Computed values

tetragonal Rb₂TiBrCl₅ (I4mm) by rSCAN (remark: doubtful: it includes the strain energy of another functional's geometry) -> energy of mixing from Rb2TiBr6 and Rb2TiCl6 in the Fm-3m structure 2.818 meV/atom